First-principles data

When a two-dimensional (2D) nanosheet of triclinic ZnAs<sub>2</sub>F<sub>12</sub> (P-1) (thickness 1 layer) is calculated with HSE06+D3, the cleavage energy is 0.1 J/m^2.
When a sheet of Hf4ZrSe8Te2 (Cm) (1 layer) is calculated with rVV10, the cleavage energy is 0.4 J/m^2.
We ran rVV10 on a two-dimensional (2D) nanosheet of tetragonal HfTe (P4/nmm) (2L) and found that its cleavage energy is 0.6 J/m^2.
We ran r2SCAN+D3(BJ)-ATM on a two-dimensional (2D) nanosheet of monoclinic In<sub>2</sub>Sb<sub>4</sub>Se<sub>4</sub>Te<sub>5</sub> (Cm) (thickness 1 layer) and found that its cleavage energy is 0.3 J/m^2.
When a two-dimensional (2D) nanosheet of rhombohedral NbV<sub>3</sub>Te<sub>8</sub> (R-3m) (thickness 1 layer) is calculated with r2SCAN+D3(BJ), the cleavage energy is 0.4 J/m^2.
When a two-dimensional (2D) nanosheet of monoclinic InGaSe<sub>3</sub> (P2<sub>1</sub>/m) (thickness 1 layer) is calculated with rVV10, the cleavage energy is 0.3 J/m^2.
We ran rVV10 on a two-dimensional (2D) nanosheet of rhombohedral CaZnAsCl (R-3m) (thickness 1 layer) and found that its cleavage energy is 0.3 J/m^2.
When a sheet of ScI3 (R-3) (3 layers) is calculated with rVV10, the cleavage energy is 0.3 J/m^2.
We ran r2SCAN+D3(BJ) on a two-dimensional (2D) nanosheet of monoclinic ScBi<sub>2</sub>SbSe<sub>6</sub> (Cm) (thickness 1 layer) and found that its cleavage energy is 0.3 J/m^2.
When a two-dimensional (2D) nanosheet of monoclinic InGa<sub>5</sub>Se<sub>2</sub>S<sub>4</sub> (Cm) (thickness 1 layer) is calculated with r2SCAN+D3(BJ), the cleavage energy is 0.3 J/m^2.
When a two-dimensional (2D) nanosheet of monoclinic titanium dibromide (TiBr<sub>2</sub>) (C2/m) (2L) is calculated with rVV10, the cleavage energy is 0.3 J/m^2.
We ran rev-vdW-DF2 on a two-dimensional (2D) nanosheet of rhombohedral TiSn<sub>2</sub>S<sub>6</sub> (R-3) (2L) (remark: doubtful: the cells may differ in a second way, such as a distortion that only some of them made, so their differences needn't come from the stated change) and found that its cleavage energy is 0.3 J/m^2.
We ran r2SCAN+D3(BJ) on a two-dimensional (2D) nanosheet of monoclinic PtSSe (Cm) (thickness 1 layer) and found that its cleavage energy is 0.5 J/m^2.
When a two-dimensional (2D) nanosheet of orthorhombic neptunium triiodide (NpI<sub>3</sub>) (Cmcm) (thickness 1 layer) is calculated with rVV10, the cleavage energy is 0.3 J/m^2.
When an isolated sheet of trigonal PdLi2I6 (P-31m) (2 layers) is calculated with PET-OMAD-S+D3(BJ) (machine-learned potential), the cleavage energy is 0.4 J/m^2.
When a sheet of HfTeSe4 (C2/m) (3 layers) is calculated with optB88-vdW, the cleavage energy is 0.4 J/m^2.
We ran r2SCAN+rVV10 on a two-dimensional (2D) nanosheet of tetragonal Ni<sub>5</sub>AlSe<sub>2</sub> (I4/mmm) (thickness 1 layer) and found that its cleavage energy is 0.4 J/m^2.
We ran rVV10 on a two-dimensional (2D) nanosheet of monoclinic Hf<sub>2</sub>S<sub>3</sub>Se (Pm) (3L) and found that its cleavage energy is 0.4 J/m^2.
We ran r2SCAN+D3(BJ) on a two-dimensional (2D) nanosheet of rhombohedral Pt<sub>3</sub>TeS<sub>4</sub>Se (R3) (thickness 1 layer) and found that its cleavage energy is 0.5 J/m^2.
We ran r2SCAN+D3(BJ) on a sheet of TaMoSe4 (Pm) (3 layers) and found that its cleavage energy is 0.5 J/m^2.
When a sheet of WReSe4 (Pmmn) (2 layers) is calculated with r2SCAN+D3(BJ), the cleavage energy is 0.5 J/m^2.
We ran rVV10 on a two-dimensional (2D) nanosheet of monoclinic ZrReS<sub>4</sub> (C2/m) (thickness 1 layer) and found that its cleavage energy is 0.4 J/m^2.
We ran rVV10 on a two-dimensional (2D) nanosheet of tetragonal ruthenium monosulfide (RuS) (P4/nmm) (2L) and found that its cleavage energy is 0.5 J/m^2.
We ran r2SCAN+D3(BJ) on a sheet of Sn4GeS5Se5 (Cm) (1 layer) and found that its cleavage energy is 0.3 J/m^2.
When a two-dimensional (2D) nanosheet of monoclinic In<sub>4</sub>S<sub>3</sub>Se<sub>3</sub> (Pm) (thickness 1 layer) is calculated with PET-OMat-S+D3(BJ) (machine-learned potential), the cleavage energy is 0.4 J/m^2.
When a two-dimensional (2D) nanosheet of monoclinic Mg<sub>2</sub>BrI<sub>3</sub> (Pm) (3L) is calculated with r2SCAN+D3(BJ), the cleavage energy is 0.2 J/m^2.
We ran r2SCAN+D3(BJ) on a two-dimensional (2D) nanosheet of orthorhombic TaNi<sub>2</sub>Te<sub>2</sub> (Pnma) (thickness 1 layer) and found that its cleavage energy is 0.5 J/m^2.
We ran r2SCAN+rVV10 on a two-dimensional (2D) nanosheet of rhombohedral MnNiSTe (R3m) (2L) (remark: doubtful) and found that its cleavage energy is 0.4 J/m^2.
When a sheet of W4MoS7Se3 (Cm) (1 layer) is calculated with PET-OMat-S+D3(BJ) (machine-learned potential), the cleavage energy is 0.5 J/m^2.
When a two-dimensional (2D) nanosheet of monoclinic Bi<sub>4</sub>Sb<sub>2</sub>Se<sub>4</sub>Te<sub>5</sub> (Cm) (2L) is calculated with SevenNet-0+D3(BJ) (machine-learned potential), the cleavage energy is 0.4 J/m^2.
When a two-dimensional (2D) nanosheet of trigonal zirconium monochloride (ZrCl) (P-3m1) (3L) is calculated with r2SCAN+D3(BJ), the cleavage energy is 0.3 J/m^2.
We ran rVV10 on a two-dimensional (2D) nanosheet of rhombohedral SnGeO<sub>3</sub> (R-3) (thickness 1 layer) and found that its cleavage energy is 0.3 J/m^2.